low-cristobalite SiO2(101) carrying 4.9 single (Q³) SiOH groups per 100 Å², reaction La-O-H* + SiCl4 → La-O-SiCl3* + HCl (next cycle's ligand exchange; following O-H* + LaCp3 → O-La(C5H5)2* + CpH and then O-La(C5H5)2* + H2O → O-La(C5H5)(OH)* + CpH and then O-La(C5H5)(OH)* + H2O → O-La(OH)2* + CpH; the grafted La is bonded to two O and two OH of the surface), 1.63 nm² supercell
functional: r²SCAN+rVV10
remark: this method missed its lab check on barriers; a lower path may exist; the starting surface has a lower form
E_act, referenced to an intermediate: 0.56 eV
energy of the transition state with respect to the infinitely separated reactants: -0.91 eV
barrier for the reverse step from an intermediate: 0.99 eV
overall barrier E_b (biggest climb from any state to a downstream state, up to and including desorption): 0.90 eV

the reaction Hf(N(CH3)2)2(NH2)(Cp)* + H* → Hf(N(CH3)2)(NH2)(Cp)* + HN(CH3)2* on Hf/N-terminated HfN(100)
functional: harmonic transition-state theory on optB88-vdW//rev-vdW-DF2
remark: the same calculation in rev-vdW-DF2 missed its lab check on barriers; a much lower path may exist
log10 of the forward reaction rate per site in s⁻¹ at unit coverages and 200 °C: -9.3
log10 of the forward reaction rate per site in s⁻¹ at unit coverages and 300 °C: -5.2
log10 of the forward reaction rate per site in s⁻¹ at unit coverages and 400 °C: -2.4
log10 of the reverse rate coefficient in s⁻¹ per surface site at 300 °C, for unit coverages of the reacting species: -2.3

H interstitial near where pseudomorphic Al0.5Ga0.5N meets the (0001) face of GaN, 6.3 Å from interface 1 toward the Al0.5Ga0.5N interior, Ga-face ((0001)) GaN abutting Al0.5Ga0.5N, relaxed to 1 Ga + 1 N bonds at charge +1 and to 1 Al + 2 Ga bonds at charge -1
functional: r2SCAN
remark: one site in one model; a metastable level in HSE06; the H stays a proton, with its electrons on the stack's own atoms; its depth differs with its charge; the same calculation in HSE06 missed its lab check
defect transition level (0/-1) above E_V of GaN: 1.46 eV

bare β-Ga2O3(010), band of the skeletal bend at N bonded to two C and two Ga (mixed with the Ga-N stretch of N bonded to two C and two Ga; skeletal bend at Ga bonded to N and three O; one mode per cell) at the reacting site after the step SiMe3(NMe2) → SiMe3* + NMe2*, 1.4 nm² cell
functional: rev-vdW-DF2
remark: such values missed their lab check in r2SCAN+rVV10; the product may have lower forms
wave number (harmonic): 506 cm⁻¹

Al2O3 on (001) germanium, O atom (bonded to 1 Al at 1.88 Å and 2 Ge at 1.91 to 1.92 Å; 4.2 Å from the defect's centre; 0.6 Å into the amorphous Al2O3 from the interface) at a Ge dangling bond (backed by three Ge) with N in place of the Ge (charge -1; spin moment 1 μB; 1.2 Å into the Ge from the interface) in a stack
functional: HSE06 ΔSCF
remark: atoms' shifts narrowly missed their lab check; one small model of the interface; the mean of any spin-split line
O 1s core-level shift with respect to the mean binding energy in the interior of a-Al2O3 without the defect: 0.37 eV

hydroxylated MgO(111), with 13.1 bridging OH per nm², surface O atom (bonded to H and 3 Mg, and to Mg of the adsorbate; 0.1 Å above the adsorbate-free surface's top heavy atom; one of 2 alike) beside the adsorbed product of the step O-Mg(C5H5)* + O3 → O-Mg(C5H5O3)* (earlier: MgCp2 binds at O-H and loses Cp as CpH), coverage 1.09 per nm²
functional: r²SCAN+rVV10
remark: the product may have lower forms
length of the O–H bond: 0.97 Å
d_min(O–Mg): 2.09 Å
maximum O–Mg bond length: 2.16 Å
bond length between surface O and adsorbate Mg: 2.06 Å

Pd(111)/wz-Ga0.67Sc0.33N(0001)/Pd(111) heterostructure under short-circuit conditions, MFM stack with abrupt interfaces, single-domain FE of 8 cation layers, lower-fraction cation in ordered zigzag chains, FCC palladium strained to the FE lattice
functional: LDA on r²SCAN+rVV10 geometries
remark: not checked against measurements
out-of-plane electric field in the film (negative when opposite to the polarization): -0.9 MV/cm

zircon-type HfSiO4, Ta(i) center
functional: DD-RSH-CAM
remark: a lower state may be missing; this method missed its lab check on levels
luminescence band width at room temperature for capture of a hole by the defect with charge +2: 0.70 eV

amorphous Ga-Zn-O with Ga:Zn = 1:5, O atom (bonded to 1 Ga and 3 Zn at 1.93 to 2.16 Å), non-defective cell, melt-quench realization 6
functional: HSE06 on r²SCAN geometries
remark: such values missed their lab check; a learned potential made the glass; the sign means little, as η is near 1
¹⁷O QCC (C_Q): 4.13 MHz

cubic SrTiO3 (Pm-3m) with Y on 6.25% of the Sr sites (1.0×10²¹ cm⁻³), periodic array of neutral dopants, at the undoped r2SCAN lattice, no spin-orbit coupling
functional: HSE06 on r²SCAN geometries
remark: this method missed its lab check; forms that distort the whole host were lower
Fermi level position above the VBM: 3.555 eV
optical m* for n-type carriers: 0.691 m0
ω_p (unscreened): 1.45 eV

otherwise clean GaAs(110), reaction C(CH3)3* → H* + CH2C(CH3)2(g) (β-hydride elimination; the group's β H atom goes to the Ga atom that bore the alkyl) at two bonded surface atoms (Ga-C(CH3)3 and bare As), 1.35 nm² cell
functional: HSE06-D3(BJ)//r²SCAN+rVV10
remark: not checked against measurements; a higher saddle may lie on the way; a lower path may exist; the saddle covers only a later part of the step; the surface rearranged as it relaxed
activation energy: 1.43 eV

isolated Mg adatom at the B-type step (triangular microfacet) on Au(111)
functional: PBEsol
remark: the same calculation in r2SCAN+rVV10 missed its lab check on barriers
energy barrier for adatom hops across the upper terrace: 0.089 eV
E_d for hopping along the lower side of the step edge: 0.202 eV
hopping barrier for interlayer transport down the step, measured from the upper-edge site: 0.320 eV
ESB for a descending hop (descent transition state relative to terrace transition state): 0.238 eV
E_a for step descent by exchange (initial state at the upper step edge): 0.122 eV
step-edge (Ehrlich–Schwoebel) barrier for interlayer exchange, descent saddle minus terrace saddle: 0.040 eV